First-principles data

hydroxylated bixbyite In2O3(111), with 3.4 bridging OH per nm², band of the symmetric C-H stretch of CH3 bonded to Si (3 modes per cell) at the reacting site after the step O-H* + SiMe3(NMe2) → O-SiMe3* + HNMe2, 1.8 nm² cell
functional: rev-vdW-DF2
remark: not checked against measurements; the product may have lower forms
IR intensity per cell from the dynamic dipole normal to the surface: 3.2 km/mol

adsorbate-free Mo(110) surface, ordered monolayer of the thiol C11H22S (R-SH → RS* + ½ H2, R = undec-10-enyl), 4.77 molecules per nm², 1 per cell
functional: BEEF-vdW on rev-vdW-DF2 geometries
remark: not checked against measurements
per-molecule reaction energy ΔE_r (from the uncoated surface and gaseous reactant, ΔE_r < 0 favorable): -2.84 eV
work function of the bare surface: 4.79 eV

tetragonal (P42/nmc) ZrO2:Ga,F with Ga at a cation-site fraction of 6.25% and F at an anion-site fraction of 3.12%, stress-free, one quasi-random Zr30Ga2O62F2 cell
functional: r²SCAN+rVV10
average effective coordination number of Ga: 4.0
mean bond length of gallium atoms: 1.887 Å
average effective coordination number of Zr: 6.4
mean bond length of zirconium atoms: 2.141 Å
average effective coordination number of O: 3.1
mean bond length of oxygen atoms: 2.121 Å

gas-phase reaction [V(nPr)4]2 → 2 V(nPr)4
functional: PBE0-D3(BJ)
remark: not checked against measurements; a ground state's spin is unsure; the dimer is a loose pair
ΔH_diss at 298 K: 26.6 kJ/mol
entropy of reaction at 298 K and 1 bar: 207 J/(mol K)

gas-phase reaction Si2H6 + HF → SiH2(SiH3)F + H2
functional: CCSD(T)//PBE0-D3(BJ)
remark: not checked against measurements; the barrier from the reactants' complex may be much higher
Δ‡H (one step, 298 K, from separated reactants): 141.9 kJ/mol

deposition of MoSi2(s) from Mo(PF3)6(g) and 2 SiH3CH3(g), releasing 6 PF3(g), 2 H2(g) and 2 CH4(g)
functional: ωB97M-V with measured sublimation enthalpies and rev-vdW-DF2's formation energy of the solid
remark: this method missed its lab check
enthalpy of reaction at 298 K: 0.15 eV

bare Cu(111), reaction Hf(NMe2)4 → Hf(NMe2)3* + NMe2* (Hf(NMe2)4 = tetrakis(dimethylamido)hafnium) at a full inhibitor layer of methanethiol (bound by MeSH → CH3S* + ½ H2; 6.1 per nm²), 1.48 nm² cell
functional: optB88-vdW//r²SCAN+rVV10
remark: not checked against measurements; a surface atom is drawn up, over an unknown barrier; an unconfirmed saddle
energy of the transition state with respect to the separated reactants: 1.13 eV
reaction barrier from the adsorbed state: 2.01 eV

amorphous MoO3 with 4.1 OH per nm² (a model of molybdenum's native oxide), full inhibitor layer of (dimethylamino)trimethylsilane (bound by SiMe3(NMe2) + H* → SiC3H9* + C2H7N), 1.46 nm² cell, 2.7 molecules per nm²
functional: HSE06-D3(BJ)//r²SCAN+rVV10
remark: r2SCAN+rVV10 missed its lab check on layers' densities and losses; one patch of a glass that a learned potential made
reaction energy per molecule, averaged over the layer: -0.92 eV
adsorption reaction energy of the weakest-bound molecule in the layer (negative = exothermic): -0.60 eV

gas-phase dissociative ionization e⁻ + MoO2(acac) → MoO(acac) + O⁺ + 2 e⁻, acac: acetylacetonato
functional: B2GP-PLYP-D3(BJ)//ωB97X-D3(BJ)
remark: not checked against measurements; a ground state's spin is unsure
thermochemical reaction threshold ΔE(0 K): 20.33 eV

Ti in place of one Nb atom 0.7 Å below the Si-terminated NbSi2(10-12) surface
functional: rev-vdW-DF2
vertical position of Ti above the clean surface's outermost atoms: -0.72 Å
off-site displacement of Ti: 0.03 Å
shortest Ti–Si distance: 2.53 Å
Ti Bader charge: 1.12 e
largest shift in a host atom's position: 0.05 Å

CH2OH* dissociation to CHOH* + H* on the CoSi(100) surface exposing both Co and Si
functional: RPBE//rev-vdW-DF2
barrier height from the adsorbed reactant to the transition state: 0.50 eV

Si(111) whose top-layer Si atoms each carry one H, etch step (*Si)GeCl3 + Cl(g) → *Si• + GeCl4(g) (Cl• breaking the last Ge-Si back bond, from the Ge side), 1.15 nm² cell
functional: HSE06-D3(BJ)//r²SCAN+rVV10 with a ωB97M-V cluster correction
remark: r2SCAN+rVV10 missed its lab check on barriers; its electronic state is in doubt; semilocal DFT tends to lower or remove radicals' barriers; the saddle covers only a later part of the step; the saddle covers only part of the step
reverse barrier height referenced to the adsorbed products: 0.81 eV